Simulation summary

We ran DFT-PBEsol on the (110) face of FeCoNi₃ intermetallic (I4mm) (thickness t = 6.9 Å) and found that its net spin moment is 1.3 μB/atom. We ran N12 on a (010) film of Co2Ni3As2 (about 11 Å thick (on the ordered crystal's own axes)) and found that its net spin moment is 0.2 μB/atom. We ran DFT-PBEsol on the (010) face of CrAu₈Ag₂ intermetallic (P1̄) (thickness t = 9.8 Å) (remark: not the ground state) and found that its net spin moment is 0.4 μB/atom. We ran DFT (r2SCAN) on the (110) surface of RuCoCuAl (F-43m) (8.2 Å film) and found that its net spin moment is 0.6 μB/atom. When the (101̄0) face of GdNiAl intermetallic (P6̄2m) (thickness t = 5.9 Å) is calculated with hybrid DFT (HSE06), the net spin moment is 2.4 μB/atom. We ran DFT-PBEsol on the (100) face of calcium manganese iron germanide CaMnFeGe₂ (I4̄m2) (thickness t = 7.7 Å) and found that its net spin moment is 0.8 μB/atom. When a film, in (100) orientation, of CuAl₈ intermetallic (approx. thickness: 8 Å, orientation: {110} (parent cubic basis), substitution: Co for outermost Al) is calculated with DFT-PBEsol, the net spin moment is 0.1 μB/atom. We ran HISS on KCrSeTe (R3m) and found that its net spin moment is 0.8 μB/atom. We ran DFT (r2SCAN) on MnPd3PtZn3 (Pmmm) and found that its net spin moment is 0.6 μB/atom. When a film, in (100) orientation, of Rb₂CdF₂Cl₂ (≈9-Å-thick layer with the outermost Cd substituted by Cu, indices in the ordered crystal's lattice basis) is calculated with hybrid DFT (HSE06), the net spin moment is 0.1 μB/atom. We ran DFT (r2SCAN) on the (001) surface of Co2PtNi8 (C2/m) (16.1 Å film) and found that its net spin moment is 0.9 μB/atom. When the (110) face of Ti₃Fe₄Ga intermetallic (P4/mmm) (thickness t = 10.3 Å) is calculated with DFT (r2SCAN) (remark: doubtful), the net spin moment is 0.4 μB/atom. We ran DFT (r2SCAN) on the (100) surface of Ti6IrCo (I4/mmm) (4.3 Å film) and found that its net spin moment is 0.1 μB/atom. When the (010) surface of HfCo6Ga5 (Cmmm) (6.1 Å film) is calculated with DFT-PBEsol, the net spin moment is 0.1 μB/atom. We ran BLYP on a film, in (100) orientation, of TaNb₂W₂Mo intermetallic (≈10-Å-thick layer with the outermost Mo substituted by Co, indices in the ordered crystal's lattice basis) and found that its net spin moment is 0.1 μB/atom. When the (010) face of iron nickel boride FeNiB₂ (P2₁/m) (thickness t = 6.0 Å) is calculated with DFT (r2SCAN), the net spin moment is 0.3 μB/atom.